| Formula | Space group | System | Method | Calculated direct band gap [eV] |
|---|---|---|---|---|
| Si₆GeC₅ | P31m | -1.5% strain applied along the [112̄0] axis | DFT (PBE) | 1.406 |
| W3SeO12 | Pmm2 | - | PBE0 | 3.139 |
| InTaS₂Se₂ | Pm | +1% (100) biaxial strain | r2SCAN+rVV10 | 0.586 |
| ordered Al₀.₇₅Ga₀.₂₅P | P4̄3m | +1.6% (111) biaxial strain, out-of-plane dimension fixed | r2SCAN+D4 | 1.858 |